DFT results

crystal & symmetry & theory & volume per atom [Å³ per atom] \\
\hline
CrFe4O12Sr3 & C2, no. 5 & r2SCAN+U & 14.6 \\
CoFeO3 & Pna2_1, no. 33 & r²SCAN & 9.9 \\